crystal  symmetry  case  method  remark  surface energy per unit area [J/m²]
Y4N2STe2 (0 1 0) surface  No. 12  7.9 Å thick  vdW-DF-cx  doubtful: it includes the strain energy of another functional's geometry  1.17